Simulation summary

r²SCAN predicts that Zr2CoNi (space group Amm2, No. 38) has an average volume per atom of 16.3 Å^3/atom. r²SCAN predicts that ZrTaRu2 (space group P4/mmm, No. 123) (under uniaxial strain of +1.2% in the [100] direction) has a c lattice constant of 6.601 Å, a D_calc of 11.88 g/cm^3, an average nearest-neighbor distance ⟨dNN⟩ of 2.755 Å, a shortest Ru–X distance (X in the first shell) of 2.725 Å, a distance from Ru to its farthest first-shell neighbor of 3.500 Å and an avg. transverse strain εT of -0.413 %. rVV10 predicts that C16H12N8O2 (space group P-1, No. 2) has a frequency of the lowest Γ-point optical mode (negative values denote imaginary frequencies) of 56.65 1/cm. rVV10 predicts that C6Cl2N4S2 (space group P21/c) (at 6 GPa) has a harmonic mean of the directional hole effective masses of 2.391 m₀. WC predicts that BaSr3Pd (space group I4mm, No. 107) has a frequency of the lowest Γ-point optical mode (negative values denote imaginary frequencies) of 51.51 1/cm. HSE03 predicts that Ag5Ga3 (space group C2/m, No. 12) has an average DOS within approximately ±0.2 eV of the Fermi level of 0.239 states/eV per atom. HISS predicts that C7H9NO2Se (space group P1, No. 1) has an electron effective mass of 2.33 m₀. LDA gives PtCo3 (space group Pm-3m, No. 221) an enthalpy of formation of -0.02 eV per atom. PBEsol+DMFT predicts that CrPt2In (space group P4/mmm, No. 123) (under biaxial strain of +2.4% in the (001) plane) has a long-time d-shell moment in the paramagnet (maximum over sites) of 4.283 μB and a largest unscreened (instantaneous) d-shell local moment of 4.376 μB. MACE-MPA-0 (machine-learned potential) predicts that HgCd6Te7 (space group I-4m2, No. 119) has an average volume per atom of 36.9 Å^3/atom. HSE06 gives Rb2MgCdF6 (space group Fm-3m, No. 225) (under biaxial strain of -2% in the (001) plane) (remark: doubtful: two programs disagree under PBEsol) a harmonic mean of the directional hole effective masses of 5.827 m₀. SevenNet-l3i5+D3(BJ) (machine-learned potential) gives SrAl2ZrO6 (space group R32, No. 155) an average volume per atom of 10.2 Å^3/atom.